Computed values

Q: What does HSE06 (relaxed in HSE06) give for nitrogen substituting for oxygen in amorphous InGaZnO₄ generated with a cooling rate of 270 K/ps (O site originally coordinated by Ga (1.84 Å), two Zn (2.05 and 2.18 Å) and In (2.14 Å)) (remark: a learned potential made the glass; not checked against measurements, and a related check on crystals missed; the RPA puts such levels lower in energy; one site in one model)?
A: The transition level below conduction band (+1/-1) is 1.27 eV.

Task: estimate the transition-state theory on HSE06-D3(BJ)//r²SCAN+rVV10 result for (benzene)(1,3-cyclohexadiene)ruthenium adsorbed on a full inhibitor layer of bis(dimethylamino)dimethylsilane (bound by SiMe2(NMe2)2 + H* → SiC4H12N* + C2H7N; 2.1 per nm²), less one molecule per cell, on amorphous SiO₂ with 4.1 OH/nm² (cell footprint 1.45 nm²) (remark: not checked against measurements; one patch of a glass that a learned potential made; the reference layer relaxed to a lower form; the slab has a lower form; with estimated vibrations).
Answer: Arrhenius activation energy of molecular desorption (250 °C) 0.79 eV, log10 of the rate constant of molecular desorption in s⁻¹ (150 °C) 8.5, log10 of the rate constant of molecular desorption in s⁻¹ (250 °C) 10.3 and log10 of the rate constant of molecular desorption in s⁻¹ (350 °C) 11.5

Q: What does r2SCAN give for Ti impurity at the hcp-Ru Σ13(31-40)[0001] STGB (area per solute atom of 0.83 nm²) (remark: only its sign was checked against measurements; the host has moments that may be an artifact)?
A: The Rice-Wang change in the work of separation per solute atom (negative if embrittling) (solute at its most stable site on either fracture surface) is 0.00 eV and the change in the work of separation per area (solute at its most stable site on either fracture surface) is 0.00 J/m².

Q: What does HSE06 on r²SCAN+rVV10 geometries give for a free-standing (100) film of 6 cation layers cut from monoclinic (P21/c) Hf0.5Zr0.5O2 (Hf and Zr in alternate planes, with 1 HF taken up on each face per 27 Å² cell) (remark: not checked against measurements; sensitive to the arrangement of H; the k-mesh can miss a band edge)?
A: The electron affinity (from the bulk band edge, mean of both faces) is 3.73 eV.

Q: What does r²SCAN+rVV10//rev-vdW-DF2 give for the reaction Co(acac)3* → Co(CH3C(O)CHC(CH2)O)(acac)2* + H* on Si-terminated CoSi2(111) (acac: acetylacetonate) (remark: the same calculation in rev-vdW-DF2 missed its lab check)?
A: The activation barrier from the adsorbed reactant is 0.87 eV and the energy of the transition state relative to the gas-phase reactant is -0.40 eV.

Task: estimate the ωB97M(2) with measured sublimation enthalpies and rev-vdW-DF2's formation energy of the solid result for MoO₂Cl₂(g) + 10 SiH₃Cl(g) → MoSi₂(s) + 6 SiCl₂(g) + 2 SiO(g) + 15 H₂(g) (remark: the same calculation in ωB97M-V missed its lab check).
Answer: reaction enthalpy at 298 K 7.70 eV

Task: estimate the r²SCAN+rVV10 + harmonic transition-state theory on rescaled rev-vdW-DF2 geometries and vibrations result for inward diffusion of H at the Ni/Si-terminated NiSi(111) surface (axes b < a < c, the most weakly bound atom of an adsorbed layer of 10.4 H atoms/nm² (8 per cell), with the others left on the surface, from its most stable site on the surface to that up to 2.15 Å deep, no tunneling) (remark: not checked against measurements; metastable, as a structure with two adatoms bonded lies lower).
Answer: log10 of the rate constant in s⁻¹ (200 °C) 7.0, log10 of the rate constant in s⁻¹ (300 °C) 8.0 and log10 of the rate constant in s⁻¹ (400 °C) 8.8

Q: What does HSE06 + one-dimensional multiphonon theory give for Ni at the Si position (NiSi) in 4H-SiC (Si(h) site, total magnetization 3 μ_B (q = -1) and 2 μ_B (q = -2)) (remark: from an extrapolated curve; such values missed their lab check badly, and real capture can be far faster)?
A: The direct multiphonon capture cross-section at 300 K (electron capture at charge -1) is 4.8e-19 cm², the direct multiphonon capture cross-section at 150 K (electron capture at charge -1) is 1.1e-19 cm², the direct multiphonon capture cross-section at 450 K (electron capture at charge -1) is 1.2e-18 cm², the direct multiphonon capture coefficient at 300 K (electron capture at charge -1) is 9.5e-12 cm³/s and the activation energy of the capture cross-section near 300 K (electron capture at charge -1) is 0.06 eV.

Q: What does PBEsol give for wurtzite GaN doped with 33.3% La on the cation sites ((0001) growth plane, -3% biaxial strain, one quasi-random Ga₃₂La₁₆N₄₈ simulation cell, free of domain walls) (remark: not checked against measurements)?
A: The piezoelectric constant e31 is -1.01 C/m², the piezoelectric constant e15 is -0.78 C/m² and the piezoelectric constant e31,f of a clamped film is -0.95 C/m².

Task: estimate the HSE06 ΔSCF on r²SCAN geometries result for an O atom (neighbours Ga at 1.80 Å (which has 4 O), Zn at 1.91 Å (4 O), Zn at 1.94 Å (4 O); 3.54 Å from the defect) at an O vacancy (charge +2; the missing O was bonded to 1 In and 3 Zn; nearest metals Zn at 1.8 Å, Zn at 2.7 Å, In at 3.1 Å, Zn at 3.5 Å and Ga at 3.6 Å) in amorphous In-Ga-Zn-O (In:Ga:Zn = 2:1:2) (remark: not checked against measurements; a learned potential made the glass; includes a lasting rearrangement of the glass; without the cell's charged background, about 0.2 eV higher per unit of positive charge).
Answer: core-level O 1s binding-energy shift (relative to its element's mean in the defect-free film) -0.11 eV

Q: What does r2SCAN give for an In atom (bonded to 5 O; to 6 O without the defect; 3.52 Å from the defect) at an O vacancy holding one H (charge +1; as H on metal; the missing O was bonded to 1 In and 2 Ga; nearest metals In at 1.9 Å, Ga at 2.4 Å, Ga at 2.7 Å, Zn at 3.2 Å and Zn at 3.3 Å) in amorphous In-Ga-Zn-O (In:Ga:Zn = 2:1:1) (remark: not checked against measurements; a learned potential made the glass; without the cell's charged background, about 0.2 eV higher per unit of positive charge; with the core hole its sign may differ)?
A: The initial-state In 1s binding-energy shift (relative to its element's mean in the defect-free film) is 0.02 eV and the initial-state In 1s binding-energy shift (relative to the same atom without the defect) is 0.06 eV.

Task: estimate the transition-state theory on r²SCAN+rVV10 result for HfCl4 adsorbed on a full inhibitor layer of 3-hexyne (bound by hexyne + H* → C6H11*; 2.5 per nm²) on amorphous HfO₂ with 6.7 OH/nm² (cell footprint 1.19 nm²) (remark: not checked against measurements; one patch of a glass that a learned potential made; with estimated vibrations).
Answer: Arrhenius activation energy of molecular desorption (250 °C) 1.52 eV, log10 of the prefactor of molecular desorption in s⁻¹ (250 °C) 17.3, log10 of the rate constant of molecular desorption in s⁻¹ (150 °C) -0.7, log10 of the rate constant of molecular desorption in s⁻¹ (250 °C) 2.7 and log10 of the rate constant of molecular desorption in s⁻¹ (350 °C) 5.1

Q: What does HISS give for an interstitial O₂ in amorphous InGaZnO_x (In:Ga:Zn = 3:1:1) (remark: a learned potential made the glass; not checked against measurements, and a related check on crystals missed)?
A: The standard deviation over sites beside voids of the effective correlation energy U is 0.39 eV.

Task: estimate the r2SCAN result for Rh5Ga2As in Pbam (r2SCAN structure, axes c < a < b).
Answer: ballistic conductance per area (across the (111) plane) 0.446 ×10¹⁵ S/m²

Q: What does rev-vdW-DF2//r²SCAN+rVV10 give for the reaction [CHO2]* + Hf(NMe2)4 → NMe2* + [CHO2]Hf(NMe2)3 (Hf(NMe2)4 = tetrakis(dimethylamido)hafnium) at a full inhibitor layer of HCOOH (bound by HCOOH + NH2* → CHO2* + NH3; 4.3 per nm²) on amorphous Si3N4 with 4.3 NH2 and 4.3 NH per nm² (1.16 nm² cell) (remark: not checked against measurements; an unconfirmed saddle; its edge-sharing tetrahedra may be unusually reactive; one patch of a glass that a learned potential made; other bonds change too; the slab has a lower form)?
A: The transition-state energy (relative to the separated reactants) is -0.06 eV and the activation barrier (from the adsorbed state) is 0.80 eV.

Q: What does PBE0-D3(BJ)//ωB97X-D3(BJ) give for gaseous CoI (name: cobalt monoiodide) (remark: not checked against measurements; includes a large, rough spin-orbit shift; a ground state's spin is unsure; probably a little low, as the bonds to iodine come out too short)?
A: The anion vertical detachment energy is 1.57 eV.